DFT results

At the r²SCAN+U level, RbVF4·2H2O [C2/c] shows a computed band gap Eg of 1.99 eV.
According to r2SCAN meta-GGA, PuSbO5 [C2/c, #15] has a computed band gap Eg of 1.35 eV.